PBE predicts that calcite-type CoCO₃ (at the lattice parameters of MnCO₃) has a computed Eg (direct) of 0.729 eV.